Simulation summary

Q: What does PET-MAD-S 1.6 (machine-learned potential) give for NiTi (space group P21/m) (-1.5% biaxial strain in the (010) plane)?
A: The lowest optical phonon at the zone centre (negative if imaginary) is 149.7 cm⁻¹.

Task: estimate the r2SCAN result for trigonal C4 Si3 Zr1 (space group P3m1).
Answer: volume 11.8 Å³ per atom

Q: What does PBEsol give for cubic tungstia (+1.5% biaxial strain in (110), no Poisson relaxation)?
A: The mean distance to the nearest neighbour is 1.918 Å, the shortest distance from W to its first shell of neighbours is 1.915 Å and the longest distance from W to its first shell of neighbours is 1.929 Å.

Task: estimate the PET-MAD-S 1.6 (machine-learned potential) result for orthorhombic C5 Nb1 Ta3 W1 (space group Imm2).
Answer: energy of formation -0.54 eV per atom

Task: estimate the PBEsol result for wurtzite lithium fluoride (space group P63mc) ((0001)-plane biaxial strain: -2%).
Answer: strain normal to the (0001) plane 2.370 %

Task: estimate the rVV10 result for monoclinic Mn1 P1 S4 (space group C2/m).
Answer: density of states within about 0.4 eV of the Fermi level 0.301 states/eV per atom, spin polarisation near the Fermi level 50.04 % and largest spin moment on one atom 3.429 μB

Q: What does PBEsol give for monoclinic C2 Si1 W1 (space group Cm)?
A: The density is 8.503 g/cm³, the mean distance to the nearest neighbour is 1.908 Å, the lattice constant a is 14.33 Å, the lattice constant b is 3.095 Å, the lattice constant c is 6.383 Å and the β of the conventional cell is 102.5 °.

Q: What does PBEsol give for CdMnS2 (space group Cm) (+0.8% uniaxial strain along [100])?
A: The longest distance from Cd to its first shell of neighbours is 2.541 Å and the mean transverse strain is -0.299 %.

Q: What does r2SCAN+rVV10 give for Ga2AlNP2 (space group Imm2)?
A: The volume is 16.6 Å³ per atom.

Task: estimate the PBE result for orthorhombic Co7 W1 (space group Pmm2) ((100)-plane biaxial strain: +1.5%).
Answer: net moment 1.12 μB per atom

Task: estimate the rVV10 result for tetragonal Ge2 Pb1 Si1 (space group P-4m2).
Answer: density of states within about 0.4 eV of the Fermi level 0.149 states/eV per atom

Task: estimate the PBE+D3(BJ) result for a two-dimensional crystal of Br1 In2 P1 (-1.2% in-plane biaxial strain).
Answer: energy relative to the unstrained cell 2.010 meV/atom and mean in-plane stress, positive in tension -1.024 N/m

Q: What does PET-OMAD-S (machine-learned potential) give for hexagonal ordered Ge0.5Si0.5O2 (space group P63mc) (at p = 20 GPa)?
A: The volume is 16.8 Å³ per atom.

Task: estimate the r2SCAN result for MgZn4O5 (space group Imm2) (+1.2% uniaxial strain along [010]).
Answer: longest distance from O to its first shell of neighbours 1.983 Å and mean transverse strain -0.463 %

Q: What does PBEsol give for tetragonal Ge1 La2 O6 Pb1 (space group P4/mmm)?
A: The energy of formation is -1.97 eV per atom.

Q: What does PBEsol give for rhombohedral manganese metastannate (MnSnO3) (space group R3c)?
A: The lattice constant a is 5.368 Å, the lattice constant c is 14.09 Å, the density is 6.282 g/cm³, the mean distance to the nearest neighbour is 2.062 Å, the shortest distance from Sn to its first shell of neighbours is 2.061 Å and the longest distance from Sn to its first shell of neighbours is 2.136 Å.